Calculated properties

Compound	Space group	Method	Formation enthalpy [eV/atom]
Zr12CdTlC6Te4	P-6	DFT (r2SCAN)	-0.9
AgAu3Sc4O8	P2/m, No. 10	DFT (r2SCAN)	-2.5
Al15BiSb8As8	C2, No. 5	HSEsol	-0.4
VMnP	P-62m, No. 189	r²SCAN+rVV10	-0.8
IrCu2Zn	R3m, No. 160	DFT (r2SCAN)	0.0
Sr2BiVO6	Cmc21, No. 36	DFT (r2SCAN)	-2.7
Ag5Bi4Se4S5	I4/mmm, No. 139	r²SCAN+rVV10	-0.3
ZnMnMo4O8	F-43m	r²SCAN+U	-1.9